At the r2SCAN with spin–orbit coupling level, free carriers (electrons) in tetragonal Nd₂BiN (space group P4/nmm) (remark: The undoped crystal's own electrons and holes change the coefficient by 10 μV/K or more up to 10²⁰ per cm³ at 300 K, up to 10²⁰ at 600 K and up to 10²¹ at 900 K, and the second set's often at heavier doping and lower temperature too. Those values, of which some even have their sign reversed, hang on the overlap, and on giving electrons and holes the same relaxation time. r2SCAN can close a real gap. In the DFT code and without spin-orbit coupling, HSE06 gives these bands no gap) shows a Seebeck coefficient at 900 K (doping 1e+18 per cm³) of -5 μV/K, a Seebeck coefficient at 900 K (doping 1e+19 per cm³) of -6 μV/K, a Seebeck coefficient at 900 K (doping 1e+20 per cm³) of -17 μV/K and a Seebeck coefficient at 900 K (doping 1e+21 per cm³) of -73 μV/K.
At the HSE06 with spin–orbit coupling level, hole transport in monoclinic Bi₂Te₃ (space group C2/m) shows a Seebeck coefficient at 900 K (doping 1e+18 per cm³) of -37 μV/K, a Seebeck coefficient at 900 K (doping 1e+19 per cm³) of -10 μV/K, a Seebeck coefficient at 900 K (doping 1e+20 per cm³) of 165 μV/K and a Seebeck coefficient at 900 K (doping 1e+21 per cm³) of 99 μV/K.
At the DFT-HSE06 level, free carriers (electrons) in cubic Cs₃TbF₆ (space group Fm3̄m) shows a Seebeck coefficient at 900 K (doping 1e+18 per cm³) of -542 μV/K, a Seebeck coefficient at 900 K (doping 1e+19 per cm³) of -345 μV/K and a Seebeck coefficient at 900 K (doping 1e+20 per cm³) of -162 μV/K.
According to r2SCAN with spin–orbit coupling, electrons in BiInTa2O8 (space group P-1) has a Seebeck coefficient at 900 K (doping 1e+18 per cm³) of -776 μV/K, a Seebeck coefficient at 900 K (doping 1e+19 per cm³) of -578 μV/K, a Seebeck coefficient at 900 K (doping 1e+20 per cm³) of -379 μV/K and a Seebeck coefficient at 900 K (doping 1e+21 per cm³) of -180 μV/K.
According to r2SCAN with spin–orbit coupling, free carriers (electrons) in triclinic LaCuW₂O₈ (space group P1̄) (remark: The undoped crystal's own electrons and holes change the coefficient by 10 μV/K or more up to 10¹⁸ per cm³ at 900 K, and the second set's often at heavier doping and lower temperature too. Those values hang on the gap, and on giving electrons and holes the same relaxation time. r2SCAN usually makes a gap too narrow. HSE06 gives these bands a gap of 2.64 eV) has a Seebeck coefficient at 900 K (doping 1e+18 per cm³) of -706 μV/K, a Seebeck coefficient at 900 K (doping 1e+19 per cm³) of -562 μV/K, a Seebeck coefficient at 900 K (doping 1e+20 per cm³) of -363 μV/K and a Seebeck coefficient at 900 K (doping 1e+21 per cm³) of -159 μV/K.
At the r2SCAN with spin–orbit coupling level, electrons in KY2CuS4 (space group Cmcm) shows a Seebeck coefficient at 900 K (doping 1e+18 per cm³) of -623 μV/K, a Seebeck coefficient at 900 K (doping 1e+19 per cm³) of -434 μV/K, a Seebeck coefficient at 900 K (doping 1e+20 per cm³) of -240 μV/K and a Seebeck coefficient at 900 K (doping 1e+21 per cm³) of -71 μV/K.
At the r2SCAN with spin–orbit coupling level, free carriers (electrons) in tetragonal Ca₄Sb₂Te (space group I4̄2d) (remark: The undoped crystal's own electrons and holes change the coefficient by 10 μV/K or more up to 10¹⁸ per cm³ at 900 K, and the second set's often at heavier doping and lower temperature too. Those values hang on the gap, and on giving electrons and holes the same relaxation time. r2SCAN usually makes a gap too narrow. HSE06 gives these bands a gap of 1.66 eV) shows a Seebeck coefficient at 900 K (doping 1e+18 per cm³) of -805 μV/K, a Seebeck coefficient at 900 K (doping 1e+19 per cm³) of -616 μV/K, a Seebeck coefficient at 900 K (doping 1e+20 per cm³) of -418 μV/K and a Seebeck coefficient at 900 K (doping 1e+21 per cm³) of -223 μV/K.
According to r2SCAN with spin–orbit coupling, hole transport in orthorhombic Na₃MoO₃N (space group Pmn2₁) (remark: The holes are so heavy that they may hop rather than move in bands, which the calculation assumes) has a Seebeck coefficient at 900 K (doping 1e+18 per cm³) of 898 μV/K, a Seebeck coefficient at 900 K (doping 1e+19 per cm³) of 699 μV/K, a Seebeck coefficient at 900 K (doping 1e+20 per cm³) of 501 μV/K and a Seebeck coefficient at 900 K (doping 1e+21 per cm³) of 301 μV/K.
According to r2SCAN with spin–orbit coupling, free carriers (electrons) in rhombohedral Bi₃O₃(AsO₄) (space group R3m) has a Seebeck coefficient at 900 K (doping 1e+18 per cm³) of -733 μV/K, a Seebeck coefficient at 900 K (doping 1e+19 per cm³) of -535 μV/K, a Seebeck coefficient at 900 K (doping 1e+20 per cm³) of -337 μV/K and a Seebeck coefficient at 900 K (doping 1e+21 per cm³) of -141 μV/K.
At the r2SCAN with spin–orbit coupling level, hole transport in monoclinic GaTaO₄ (space group C2/m) (remark: The holes are so heavy that they may hop rather than move in bands, which the calculation assumes) shows a Seebeck coefficient at 900 K (doping 1e+18 per cm³) of 899 μV/K, a Seebeck coefficient at 900 K (doping 1e+19 per cm³) of 701 μV/K, a Seebeck coefficient at 900 K (doping 1e+20 per cm³) of 503 μV/K and a Seebeck coefficient at 900 K (doping 1e+21 per cm³) of 305 μV/K.
At the HSE06 with spin–orbit coupling level, free carriers (electrons) in monoclinic MoO₃ (space group Pc) shows a Seebeck coefficient at 900 K (doping 1e+18 per cm³) of -658 μV/K, a Seebeck coefficient at 900 K (doping 1e+19 per cm³) of -459 μV/K, a Seebeck coefficient at 900 K (doping 1e+20 per cm³) of -261 μV/K and a Seebeck coefficient at 900 K (doping 1e+21 per cm³) of -75 μV/K.
At the HSE06 with spin–orbit coupling level, free carriers (electrons) in tugtupite (Na₄BeAlSi₄O₁₂Cl) shows a Seebeck coefficient at 900 K (doping 1e+18 per cm³) of -550 μV/K, a Seebeck coefficient at 900 K (doping 1e+19 per cm³) of -353 μV/K and a Seebeck coefficient at 900 K (doping 1e+20 per cm³) of -168 μV/K.